{"formula": "Ga2SeS", "sg": "P-6m2", "case": "+2% uniaxial strain along [1-100], other dimensions held", "xc": "revPBE+D3(BJ)", "conduction-band effective mass [m0]": 0.16}
{"formula": "Sn₃Sb₄", "sg": "P6₃/m, #176", "case": "pressure: 1.5 GPa", "xc": "r²SCAN+rVV10", "remark": "doubtful: the cell's symmetry or starting geometry may have kept it from a lower structure", "average volume per atom [Å3/atom]": 28.0}
{"formula": "MgSn₂O₃", "sg": "P2₁/m, #11", "case": "uniaxial [010] strain of +2.4%", "xc": "PBE+D3(BJ)", "strain energy per atom [meV/atom]": 1.447, "tension-positive uniaxial stress [GPa]": 1.252}
{"formula": "Mo₃Mn₂Al₆", "sg": "P1̄, #2", "xc": "DFT-PBE", "maximum local spin moment [μB]": 3.000}